First-principles data

r²SCAN predicts that Zr0.7Nb0.3O2.15 on top of GaN (remark: a learned potential made the glass) has an insulator density of 4.840 g/cm³ and an electronic contribution to the insulator's dielectric constant of 4.393.